Computed values

crystal	symmetry	theory	remark	mean Fermi velocity [10⁵ m/s]
B11 AgTi	#129	LAK	doubtful	3.000
Hf2SiGe	Amm2	MN12-L	doubtful	4.386